DFT results

Hf4Co7Ge6 in Im-3m, Sc substituting for Hf (ScHf), 1 in 8
functional: DFT-r2SCAN
near-Fermi-level density of states (DOS, window half-width ≈ 0.4 eV): 0.438 states/eV per atom

KMnSb (100) in P4/nmm, 11.4 Å film
functional: DFT-PBEsol
remark: not the ground state
electron work function: 2.78 eV

Zr3C2N (10-10) in P-3m1, 5.7 Å film
functional: r2SCAN+SOC
electron work function: 4.06 eV

Sn2AsTe in R3m
functional: r2SCAN+SOC
near-Fermi-level density of states (DOS, window half-width ≈ 0.4 eV): 0.430 states/eV per atom

MgYNi2Ga2 in P-3m1, (10-10) surface, 3.6 Å film
functional: vdW-DF2
near-Fermi-level density of states (DOS, window half-width ≈ 0.2 eV): 0.749 states/eV per atom

VRh in P4/mmm, Zr substituting for V, 1 in 16
functional: vdW-DF3-opt2
energy of substitution: -0.47 eV

V2Se3 (100) in P-1, 12.3 Å film
functional: DFT-r2SCAN
remark: not the ground state
average nearest-neighbor distance: 2.437 Å
geometric slab thickness excluding atomic radii: 12.59 Å
closest atom–atom distance: 2.310 Å

In3P2As in P-4m2, Fe substituting for In (FeIn) (site 2 of 3), 1 in 24
functional: r2SCAN+rVV10
total spin moment ms of the cell: 5 μ_B
maximum site-projected spin moment: 3.603 μ_B